Q: What does r²SCAN give for the calcium scandium ruthenium oxide Ca₂ScRuO₆ (P1)?
A: The formation enthalpy is -2.70 eV per atom.

Task: estimate the r²SCAN+D3 result for IrAsI (P-3m1).
Answer: formation enthalpy -0.22 eV per atom

Task: estimate the r²SCAN result for the rubidium lutetium vanadium oxide RbLuV₂O₇ (R3).
Answer: formation enthalpy -2.90 eV per atom

Task: estimate the GGA-PBE result for the tantalum vanadium aluminum boride TaV₂Al₃B₃ (Cmcm).
Answer: formation enthalpy -0.51 eV per atom